DFT results

Q: What does HSE06 with r²SCAN's spin-orbit shift give for a CF/SnSe2 van der Waals heterostructure?
A: The calculated bandgap of SnSe2 is 1.45 eV and the calculated bandgap of CF is 4.91 eV.

Q: What does HSE06 with r²SCAN's spin-orbit shift give for WS2 on HfSSe?
A: The calculated bandgap of HfSSe is 1.41 eV and the calculated bandgap of WS2 is 2.04 eV.